We ran r2SCAN + SOC on electron transport in spinel Al2ZnSe4 and found that its S (600 K, doping 1e+18 cm⁻³) is -568 uV/K, its S (600 K, doping 1e+19 cm⁻³) is -372 uV/K, its S (600 K, doping 1e+20 cm⁻³) is -189 uV/K and its S (600 K, doping 1e+21 cm⁻³) is -59 uV/K.
We ran HSE06 + SOC on hole carriers in orthorhombic In2Se3 (Imm2, orthorhombic) and found that its S (600 K, doping 1e+18 cm⁻³) is 639 uV/K, its S (600 K, doping 1e+19 cm⁻³) is 440 uV/K, its S (600 K, doping 1e+20 cm⁻³) is 243 uV/K and its S (600 K, doping 1e+21 cm⁻³) is 68 uV/K.
When holes in CaHfO3 (R-3c) is calculated with HSE06 + SOC, the S (600 K, doping 1e+18 cm⁻³) is 703 uV/K, the S (600 K, doping 1e+19 cm⁻³) is 506 uV/K, the S (600 K, doping 1e+20 cm⁻³) is 325 uV/K and the S (600 K, doping 1e+21 cm⁻³) is 204 uV/K.
When hole carriers in tetragonal Zr3Sr4O10 (I4/mmm, tetragonal) is calculated with HSE06 + SOC, the S (600 K, doping 1e+18 cm⁻³) is 755 uV/K, the S (600 K, doping 1e+19 cm⁻³) is 557 uV/K, the S (600 K, doping 1e+20 cm⁻³) is 362 uV/K and the S (600 K, doping 1e+21 cm⁻³) is 185 uV/K.
We ran r2SCAN + SOC on electrons in CsBe2(BO3)F2 (R32) and found that its S (600 K, doping 1e+18 cm⁻³) is -498 uV/K, its S (600 K, doping 1e+19 cm⁻³) is -302 uV/K and its S (600 K, doping 1e+20 cm⁻³) is -127 uV/K.
When electron transport in orthorhombic SrB2H8 (Pbcn, orthorhombic) is calculated with r2SCAN + SOC, the S (600 K, doping 1e+18 cm⁻³) is -674 uV/K, the S (600 K, doping 1e+19 cm⁻³) is -476 uV/K, the S (600 K, doping 1e+20 cm⁻³) is -283 uV/K and the S (600 K, doping 1e+21 cm⁻³) is -114 uV/K.
We ran HSE06 + SOC on electron transport in double perovskite MoCaSr2O6 and found that its S (600 K, doping 1e+18 cm⁻³) is -705 uV/K, its S (600 K, doping 1e+19 cm⁻³) is -507 uV/K, its S (600 K, doping 1e+20 cm⁻³) is -313 uV/K and its S (600 K, doping 1e+21 cm⁻³) is -140 uV/K.
We ran r2SCAN + SOC on electron transport in monoclinic WMgO4 (P2/c, monoclinic) and found that its S (600 K, doping 1e+18 cm⁻³) is -744 uV/K, its S (600 K, doping 1e+19 cm⁻³) is -546 uV/K, its S (600 K, doping 1e+20 cm⁻³) is -349 uV/K and its S (600 K, doping 1e+21 cm⁻³) is -163 uV/K.
We ran r2SCAN + SOC on holes in forsterite (Mg2SiO4) (Pnma) and found that its S (600 K, doping 1e+18 cm⁻³) is 707 uV/K, its S (600 K, doping 1e+19 cm⁻³) is 509 uV/K, its S (600 K, doping 1e+20 cm⁻³) is 313 uV/K and its S (600 K, doping 1e+21 cm⁻³) is 131 uV/K.
When electron transport in orthorhombic CuScSi (Pnma, orthorhombic) is calculated with HSE06 + SOC, the S (600 K, doping 1e+18 cm⁻³) is 7 uV/K, the S (600 K, doping 1e+19 cm⁻³) is 6 uV/K, the S (600 K, doping 1e+20 cm⁻³) is 4 uV/K and the S (600 K, doping 1e+21 cm⁻³) is -20 uV/K.
We ran HSE06 + SOC on hole carriers in tetragonal In2Ca4N (I41/amd, tetragonal) and found that its S (600 K, doping 1e+18 cm⁻³) is 14 uV/K, its S (600 K, doping 1e+19 cm⁻³) is 14 uV/K, its S (600 K, doping 1e+20 cm⁻³) is 14 uV/K and its S (600 K, doping 1e+21 cm⁻³) is 15 uV/K.
When electron transport in apatite-type Sr5As3O12F is calculated with r2SCAN + SOC, the S (600 K, doping 1e+18 cm⁻³) is -485 uV/K, the S (600 K, doping 1e+19 cm⁻³) is -289 uV/K and the S (600 K, doping 1e+20 cm⁻³) is -118 uV/K.
We ran HSE06 + SOC on hole carriers in triclinic NbSe2Br2 (P-1, triclinic) and found that its S (600 K, doping 1e+18 cm⁻³) is 704 uV/K, its S (600 K, doping 1e+19 cm⁻³) is 506 uV/K, its S (600 K, doping 1e+20 cm⁻³) is 308 uV/K and its S (600 K, doping 1e+21 cm⁻³) is 118 uV/K.
When hole carriers in orthorhombic TaCuO3 (Pnma, orthorhombic) is calculated with HSE06 + SOC (remark: The holes are so heavy that they may hop rather than move in bands, which the calculation assumes), the S (600 K, doping 1e+18 cm⁻³) is 848 uV/K, the S (600 K, doping 1e+19 cm⁻³) is 650 uV/K, the S (600 K, doping 1e+20 cm⁻³) is 451 uV/K and the S (600 K, doping 1e+21 cm⁻³) is 254 uV/K.
When holes in MgAlBO4 (Pnma) is calculated with HSE06 + SOC, the S (600 K, doping 1e+18 cm⁻³) is 791 uV/K, the S (600 K, doping 1e+19 cm⁻³) is 593 uV/K, the S (600 K, doping 1e+20 cm⁻³) is 395 uV/K and the S (600 K, doping 1e+21 cm⁻³) is 200 uV/K.
When electron transport in chalcopyrite SnZnP2 is calculated with r2SCAN + SOC, the S (600 K, doping 1e+18 cm⁻³) is -430 uV/K, the S (600 K, doping 1e+19 cm⁻³) is -280 uV/K, the S (600 K, doping 1e+20 cm⁻³) is -194 uV/K and the S (600 K, doping 1e+21 cm⁻³) is -99 uV/K.